DFT results

MoO₂Br/Mo(321) adsorption system
functional: detailed balance with unit sticking on RPBE//rev-vdW-DF2
remark: the same calculation in rev-vdW-DF2 missed its lab check on binding energies; some starts fell apart, so it may be short-lived
log10 of the desorption rate constant in s⁻¹ (200 °C): -33.6
log10 of the desorption rate constant in s⁻¹ (300 °C): -24.4
log10 of the desorption rate constant in s⁻¹ (400 °C): -18.0